Calculated properties

r2SCAN meta-GGA gives La substituting for Sr (10-fold site) in tetragonal tristrontium silicate (Sr3SiO5) (I4/mcm, No. 140) (1 out of 12) an a-axis lattice constant of 6.854 Å, a lattice parameter c of 10.86 Å, a doped-site bond distance d_avg, averaged over the 10 nearest neighbours of 2.785 Å and a relative change in volume per atom of -0.024 %.

r2SCAN meta-GGA gives cubic BiSnAu (F-43m, No. 216) an a-axis lattice constant of 6.883 Å, a crystal density of 10.69 g cm⁻³, a mean nearest-neighbour (NN) spacing of 2.981 Å and a smallest interatomic separation of 2.981 Å.